{"compound": "aqueous [Ce(SO4)(H2O)7]²⁺", "system": "tricapped trigonal prismatic, singlet, ligand bound by 2 sulfuryl O; ligand, in any protonation state: sulfate", "method": "B3LYP-D4/C-PCM with 12 explicit outer waters", "average bond length between Ce and the ligand's sulfuryl O atoms [Å]": 2.396, "mean Ce–O(water) bond distance [Å]": 2.469, "number of hydrogen bonds donated to outer-sphere water molecules": 12, "number of hydrogen bonds donated to the solute by outer-shell water molecules": 5}